Ga2Al2SnO8 (C2/m, no. 12), v_{Al}^{0} defect, 39-atom cell
functional: r²SCAN
mean outward shift of the defect site's first shell of neighbours: 0.150 Å
largest shift of a host atom: 0.281 Å

ThCr2Si2-type LaPd2As2, v_{Pd}^{0} defect, 25-atom cell
functional: GGA-PBE
mean outward shift of the defect site's first shell of neighbours: -0.135 Å
largest shift of a host atom: 0.154 Å

SnGeSSe3 (Pm, no. 6), v_{Se}^{0} defect (site 2 of 6), 24-atom cell
functional: PBE+D3(BJ)
mean outward shift of the defect site's first shell of neighbours: 0.009 Å
largest shift of a host atom: 0.587 Å

TaSnSe4 (P-3m1, no. 164), v_{Sn}^{0} defect, 24-atom cell
functional: PBE+D3(BJ)
mean outward shift of the defect site's first shell of neighbours: -0.118 Å
largest shift of a host atom: 0.129 Å